When Sc2TaNbO8 (Cm) is calculated with r²SCAN (remark: doubtful: it includes the strain energy of another functional's geometry), the E_form is -3.25 eV/atom.